At the transition-state theory on optB88-vdW//r2SCAN+rVV10 level, tricarbonyl(trimethylenemethane)ruthenium adsorbed on a full inhibitor layer of 2,2,6,6-tetramethyl-3,5-heptanedione (enol) (bound by Hthd + OH* → C11H19O2* + H2O; 1.4 per nm²), less one molecule per cell, on amorphous SiO₂ with 4.1×10¹⁴ OH/cm² (1.45 nm² of surface per supercell) (remark: not checked against measurements; one patch of a glass that a learned potential made; the slab has a lower form; with estimated vibrations) shows an Arrhenius Ea for molecular desorption at 250 °C of 0.92 eV, a base-10 logarithm of the rate constant for desorption of the intact molecule in s⁻¹ at 150 °C of 6.6, a base-10 logarithm of the rate constant for desorption of the intact molecule in s⁻¹ at 250 °C of 8.7 and a base-10 logarithm of the rate constant for desorption of the intact molecule in s⁻¹ at 350 °C of 10.1.
At the DFT (r2SCAN) level, wurtzite-type AlN with calcium substituted on 16.7% and zirconium on 16.7% of the cation sites ((0001) thin film under 0% biaxial strain, one quasirandom Al₃₂Ca₈Zr₈N₄₈ supercell) (remark: not checked against measurements) shows a static dielectric constant in the c-plane, strain-clamped of 10.25 and a static dielectric constant parallel to c at constant strain, ε∥^S of 13.72.
According to r2SCAN+rVV10, a wurtzite AlN(0001) capacitor with short-circuited Al(111) electrodes (8 cation layers thick, fcc Al strained to match the film, abrupt interfaces, single domain, layers numbered along the polarization direction) (remark: not checked against measurements; an electrode reconstructed) has an out-of-plane polar cation–anion displacement in cation layer 1 of 0.58 Å, an out-of-plane polar cation–anion displacement in cation layer 2 of 0.59 Å, an out-of-plane polar cation–anion displacement in cation layer 3 of 0.59 Å, an out-of-plane polar cation–anion displacement in cation layer 4 of 0.59 Å, an out-of-plane polar cation–anion displacement in cation layer 5 of 0.59 Å and an out-of-plane polar cation–anion displacement in cation layer 6 of 0.59 Å.
At the r2SCAN+rVV10 level, a surface Ni atom (bonded to H, 6 Al and 4 Ni, and to Si of the adsorbate; level with the adsorbate-free surface's top heavy atom) beside intact adsorbed SiH3 on clean (110) surface of NiAl (at a coverage of 1.08/nm²) shows a Ni–H bond length of 1.59 Å, a shortest Ni-Al bond distance of 2.50 Å, a largest bonded Ni–Al distance of 2.56 Å, a minimum Ni–Ni bond length of 2.76 Å, a largest bonded Ni–Ni distance of 2.93 Å and an interatomic distance of the Ni-Si bond (substrate to adsorbate) of 2.36 Å.
At the ωB97M-V//ωB97X-D3(BJ) level, the gas-phase dissociation RhI3⁺ (rearranged) → RhI2⁺ (rearranged) + I (remark: not checked against measurements; unsure, as CCSD(T) disagrees; includes a large, rough spin-orbit shift; a ground state's spin is unsure) shows a ΔE_diss(0 K) of 1.24 eV.
According to ωB97X-D3(BJ), the gas-phase ligand exchange MoH2Cp2 + SiH3N(CH3)2 → MoH(N(CH3)2)Cp2 + SiH4 has a length of the reacting Mo–H bond in the first reactant of 1.67 Å, a Mayer bond order in reactant 1 of the Mo–H bond involved in the reaction of 0.84, a net charge on the Mo atom in reactant 1 by Hirshfeld partitioning of 0.35 e, a d(Si–N) of the reacting bond in the second reactant of 1.72 Å, a Mayer bond order of the reacting Si-N bond in the second reactant of 1.11 and a Hirshfeld charge at the Si center of the second reactant of 0.34 e.
According to DFT (r2SCAN), Bi-for-W substitution in amorphous WN (averaged over the different sites) (remark: not checked against measurements; a learned potential made the glass) has an energy of substitution with Bi and W chemical potentials taken from the bulk elements of 3.67 eV.
At the hybrid DFT (HSE06) level, a Zn–B defect pair (Zn(Si)–B(Si)) in Si (net spin moment: 1 μB for charge 0, 0 μB for charge -1) (remark: the spin is unsure) shows a configuration coordinate displacement ΔQ for the 0/-1 transition of 1.28 amu^½ Å and a largest shift in atomic position between the relaxed 0 and -1 charge states of 0.08 Å.
At the harmonic transition-state theory on rev-vdW-DF2 level, SiH₃SiHSiH₃* → SiH₃SiH* + SiH₃* on Si-terminated tetragonal MoSi₂(112) (remark: this method missed its lab check on barriers; the saddle is mainly another motion than the bond's breaking) shows a log10(kf/s⁻¹) at 200 °C of 6.4, a log10(kf/s⁻¹) at 300 °C of 7.4, a log10(kf/s⁻¹) at 400 °C of 8.1 and a log10 of the backward rate constant in site⁻¹ s⁻¹ at 300 °C and unit coverages of 3.2.
At the ωB97M-V//ωB97X-D3(BJ) level, the gas-phase dissociation HiPr-fmd⁺ → CH3CHNCHNHCH(CH3)2 + CH3⁺ (parent molecule: N,N'-diisopropylformamidine) (remark: not checked against measurements) shows a ΔE_diss(0 K) of 5.13 eV.
According to DFT (r2SCAN), Hf interstitial defect in the vicinity of the monoclinic HfO₂(001)/a-SiO₂ interface (1.1 Å from interface 2 in a-SiO₂, bonded to 5 O for q = +4 and to 6 O for q = -2) (remark: one site in one model; one charge is only metastable; includes a wider rearrangement of the stack; the defect moves or rebonds away from this site; the same calculation in HSE06 missed its lab check) has a defect level (0/-1) measured from the valence band edge of monoclinic HfO₂ of 4.92 eV, a defect level (0/-2) measured from the valence band edge of monoclinic HfO₂ of 4.81 eV and a defect level (-1/-2) measured from the valence band edge of monoclinic HfO₂ of 4.70 eV.
At the hybrid DFT (HSE06) level, Hf-substituted wurtzite Zn₀.₆₇Mg₀.₃₃O (cation-site fraction 2.08%) with compensating cation vacancies (cation-site fraction 2.08%) (0 GPa, Zn₃₀Mg₁₆HfO₄₈ quasirandom supercell, single configuration) (remark: the same calculation in r2SCAN+rVV10 missed its lab check) shows an optical dielectric constant normal to the c-axis of 3.31 and a high-frequency relative permittivity ε∞ along c of 3.38.
According to optB88-vdW//rev-vdW-DF2, scission of SiF₂I₂* into SiFI₂* and F* on the (011) face of PtSi terminated by Si (axes b < a < c) (remark: the same calculation in rev-vdW-DF2 missed its lab check; a lower path, on which other bonds change too, may exist; further bonds break past the saddle) has a forward activation barrier from the adsorbed reactant of 0.68 eV and a transition-state energy referenced to the vapor-phase reactant of 0.07 eV.
According to r2SCAN with half a core hole, an O atom (neighbours Ga at 1.89 Å (which has 4 O), Ga at 1.91 Å (5 O), Zn at 2.04 Å (4 O), In at 2.42 Å (5 O)) in low-density amorphous structure of InGaZnO₄ at 5.24 grams per cubic centimetre (sample 2, generated by quenching, no defect introduced, smeared by 1 eV, energy axis anchored to the peak position measured for ZnO) (remark: such values missed their lab check; a learned potential made the glass) has an oxygen K-edge XAS onset (0.25 Mb cross-section threshold) of 532.88 eV, an O K-edge XAS intensity-weighted average energy (IWAE, 528–548 eV) of 538.82 eV, an energy position of peak 1 of 3 in the O K-edge X-ray absorption near-edge structure of 535.3 eV, a position of the 2nd of 3 oxygen K-edge absorption peaks of 537.2 eV and an E_peak (O K-edge absorption, peak 3 of 3) of 541.7 eV.
At the harmonic transition-state theory on optB88-vdW//rev-vdW-DF2 level, CH₃CH₂CH₂* → CH₃CHCH₂* + H* on Mo(110) (remark: the same calculation in rev-vdW-DF2 missed its lab check on barriers) shows a log10(kf/s⁻¹) at 200 °C of 11.0, a log10(kf/s⁻¹) at 300 °C of 11.4, a log10(kf/s⁻¹) at 400 °C of 11.6 and a log10 of the backward rate constant in site⁻¹ s⁻¹ at 300 °C and unit coverages of 6.4.
At the transition-state theory on ωB97M-V//r2SCAN+rVV10 level, the reaction Ru(tmm)(CO)3 → Ru(tmm)(CO)2* + CO (Ru(tmm)(CO)3 = tricarbonyl(trimethylenemethane)ruthenium) at a full inhibitor layer of bis(dimethylamino)dimethylsilane (bound by SiMe2(NMe2)2 + H* → SiC4H12N* + C2H7N; 2.0 per nm²) on β-Si3N4(0001) with 6.0 OH and 6.0 NH per nm² (1.50 nm² cell, gas at 10 Pa) (remark: not checked against measurements; from a constrained structure, not a true saddle; the slab has a lower form; with estimated vibrations) shows a log10[k(250 °C)/s⁻¹] for the adsorbed precursor state reacting of -18.2.
At the r2SCAN+rVV10 level, a shorted FeCAP made of (111)-oriented Pca21 Hf₀.₅Zr₀.₅O₂ and Ru(0001) electrodes (6 cation planes thick, ordered alloy, hcp Ru strained to fit the film, abrupt single-domain model, polarization counted from cubic fluorite, polarized from bottom to top, with one O vacancy just above cation plane 1 from the bottom (by its place in the cubic fluorite), on a site that is fourfold in the bulk, one per 45 Å², neutral cell, planes counted from the interface that the polarization points away from) (remark: not checked against measurements) shows a N(EF) in cation plane 1 of 0.11 per eV per cation, a N(EF) in cation plane 2 of 0.0060 per eV per cation, a N(EF) in cation plane 3 of 0.00035 per eV per cation, a N(EF) in cation plane 4 of 0.00038 per eV per cation, a N(EF) in cation plane 5 of 0.0069 per eV per cation and a N(EF) in cation plane 6 of 0.13 per eV per cation.
According to r2SCAN+rVV10, one CO2 molecule in amorphous SiBCN with 8% H (modelled as Si28B24N54C8H10) (at one cell's lowest site, centred 3.12 Å from the nearest atom of the undisturbed glass, closest contact O to H 2.53 Å, at rest) (remark: the glass is a bond-switching model; for the intact gas, which may also react with the glass) has a QTAIM charge of the molecule of -0.04 e, a maximum intramolecular bond length d_max of 1.173 Å, a maximum displacement magnitude among the glass matrix atoms of 0.11 Å and a deformation energy of the glass of 0.01 eV.
According to r2SCAN+rVV10, 2D NbOBr₂ (monolayer, NbOI₂ prototype) (under +1% biaxial strain, relaxed from a polar initial structure) (remark: not checked against measurements) has a valence band maximum relative to the vacuum above (at X) of -5.936 eV and a CBM energy at the Y point referenced to the top-surface vacuum level of -4.794 eV.
At the PBE0-D3(BJ)//ωB97X-D3(BJ) level, electron-impact ion-pair formation of Zn⁺ and I⁻ from gas-phase ZnI (remark: not checked against measurements) shows an Eth (thermochemical, 0 K) of 7.54 eV.
At the transition-state theory on optB88-vdW//r2SCAN+rVV10 level, pentakis(dimethylamido)tantalum adsorbed on a full inhibitor layer of acetic acid (bound by AcOH → C2H3O2* + ½ H2; 7.6 per nm²), less one molecule per cell, on bare Ru(0001) surface (1.57 nm² periodic slab, gas held at 10 Pa) (remark: not checked against measurements; with estimated vibrations) shows a log10 θ_mol,eq (fractional, non-reactive) at 250 °C of -8.9.
According to DD-r2SCAN, an Au-on-Si substitution (Au(Si)) in 4H-SiC (P6₃mc) (lowest-energy configuration for each charge state) (remark: not checked against measurements) has a (0/-1) acceptor level above the valence band of 1.73 eV, a pressure dependence of the (0/-1) level above EV, d(ET − EV)/dP of 4 meV/GPa and a pressure coefficient of the (0/-1) transition level relative to the conduction band, as depth below the CBM of -1 meV/GPa.
According to RPBE//r2SCAN+rVV10, the ligand transfer O* + CCl4 → O-CCl3* + Cl*, which hands Cl to a top In atom (originally bonded to 5 O) on bare bixbyite In2O3(111) (1.78 nm² cell) (remark: not checked against measurements) has an adsorption energy of the unreacted molecule (negative = exothermic) of 0.28 eV.
At the rev-vdW-DF2 level, the reaction Rh(acac)(cod)* → Rh(cyclo[CH2CH2CHCHCH2CHCHCH])(acac)* + H* on Rh(111) precovered with 1.3 acac per nm² (1.57 nm² cell, acac: acetylacetonate, cod: 1,5-cyclooctadiene) shows a transition-state C–H bond length for the bond being broken of 1.51 Å, an abs(ν_imag) at the TS, rigid slab of 908 cm⁻¹, a net charge on the adsorbate at the saddle point (Bader partitioning) of -0.34 e and a change in forward activation energy on including zero-point energy of -0.19 eV.
At the scalar-relativistic r2SCAN level, the isolated neutral Ga–As diatomic system (unrestricted formalism, lowest electronic state obtained) shows a ⟨S²⟩ value at R = 0.25 Å of 2.00, a ⟨S²⟩ value at R = 0.3 Å of 0.00, a ⟨S²⟩ value at R = 0.35 Å of 0.00, a ⟨S²⟩ value at R = 0.4 Å of 0.00, a ⟨S²⟩ value at R = 0.45 Å of 6.00 and a ⟨S²⟩ value at R = 0.5 Å of 2.01.
According to ωB97M-V/C-PCM//B3LYP-D4, the Si(SiH₃)₂(OH)-SiH₃ + HO₂⁻ reaction in water (Si–Si bond oxidation, silicon cluster model) (stepwise oxidation mechanism, 2 additional explicit waters, etchant concentration 1 mol/L) (remark: this method missed its lab check; the change with temperature is unreliable) has a log10 k (Eyring, per bond, k in s⁻¹, 80 °C, 1 M etchant) of 9.6.
At the HSE06 + transition-state theory with r2SCAN prefactors level, an interstitial H2 molecule in amorphous Ga-Zn oxide (Ga:Zn = 2:1) (mean over sites beside voids) (remark: a learned potential made the glass; not checked against measurements) shows a log10 k for the minimum-barrier hop of H₂ to a new site (k in s⁻¹), q = 0, at 100 °C of 0.9, a log10 k for the minimum-barrier hop of H₂ to a new site (k in s⁻¹), q = 0, at 250 °C of 4.1 and a log10 k for the minimum-barrier hop of H₂ to a new site (k in s⁻¹), q = 0, at 400 °C of 5.8.
At the transition-state theory on ωB97M-V//r2SCAN+rVV10 level, the reaction Ru(tmm)(CO)3 → Ru(tmm)(CO)2* + CO (Ru(tmm)(CO)3 = tricarbonyl(trimethylenemethane)ruthenium) on Si₀.₅Ge₀.₅(100)-2×1 surface with one hydrogen atom bonded to each end of every dimer (1.22 nm² periodic slab, gas held at 10 Pa) (remark: r2SCAN+rVV10 missed its lab check on sticking probabilities; one random arrangement of the alloy; with estimated vibrations) shows a log10(net TOF / s⁻¹) at 150 °C, without competing reactions of -17.0, a log10(net TOF / s⁻¹) at 250 °C, without competing reactions of -13.9, a log10(net TOF / s⁻¹) at 350 °C, without competing reactions of -11.8 and a log10(net TOF / s⁻¹) at 450 °C, without competing reactions of -10.2.
According to LAK + Boltzmann transport, D022 Al3Hf(112) under a thin melt-quenched TiN layer (layer of 45 atoms per nm², mean of 2 samples, 116 Å² surface cell) (remark: the same calculation in r2SCAN missed its lab check on pure metals; a learned potential made the layer; so thin a layer can crystallize, which makes the result depend on the cell) has a diffusivity of surface scattering, 1 - p (0 if perfectly specular) of 0.907, a resistivity size-effect coefficient per surface, Δρ × t, thick-film limit, average over current directions of 23.99 μΩ cm nm, a surface-scattering contribution to the resistivity–thickness product per surface, thick-film limit, current along [111̄] of 28.62 μΩ cm nm and a surface-scattering contribution to the resistivity–thickness product per surface, thick-film limit, current along [11̄0] of 19.36 μΩ cm nm.
At the r2SCAN+rVV10 level, single Bi atom on freestanding monolayer 1H-MoSe₂ with one Mo and three adjacent Se atoms removed from the upper face (landing site when arriving from above) (remark: this method missed its lab check) shows an atom height above the monolayer mid-plane of 1.82 Å.
At the ωB97M-V//r2SCAN+rVV10 level, the ligand transfer F* + TiCl4 → Cl* + TiFCl3, which hands Cl to a top Zn atom (originally bonded to 5 F) on (110) ZnF₂ (periodic surface cell, 1.65 nm² in area) (remark: not checked against measurements) shows an adsorption energy of the unreacted molecule (negative = exothermic) of -1.55 eV, a ΔEr from isolated reactants to desorbed products of -0.43 eV, an energy of the adsorbed products relative to the separated reactants, before desorption of -0.87 eV and a desorption energy of the gaseous reaction product of 0.44 eV.
At the PBE0-D3(BJ) level, the gas-phase reaction YCl3(PH3) → YCl3 + PH3 shows a length of the Y-P bond to the dissociating ligand before dissociation of 2.903 Å, a total bond order to the leaving ligand (Wiberg-Mayer analysis) of 0.47, a reciprocal of the compliance constant of the bond that breaks of 54 N/m, a q_Bader(leaving ligand) in the reactant of 0.10 e and a vertical electronic dissociation energy (unrelaxed fragments) of 98 kJ mol⁻¹.